Q: What does rVV10 give for InNF [C2/m, No. 12]?
A: The length of lattice vector a is 5.226 angstrom, the cell length b is 5.097 angstrom, the mass density is 3.930 g/cm^3, the average nearest-neighbor distance is 1.929 angstrom and the interaxial angle β in the conventional cell is 104.9 deg.

Q: What does vdW-DF3-opt1 give for LaPdAl5 [P4/mmm]?
A: The atomic volume is 19.5 Å³ per atom.